DFT results

Q: What does r2SCAN give for the hcp Ti(0001)–bcc Mo(110) contact (the lowest in energy of 3 small samples, listed from the bottom up, matched at 14:15 surface cells, strained by up to 0.7%, close-packed rows parallel, with about 25% of the atoms exchanged at random between the two interfacial planes) (remark: the mixing is imposed, and needn't be stable)?
A: The minimum interatomic distance d_min between the lower Ti slab and the upper Mo slab is 2.54 angstrom.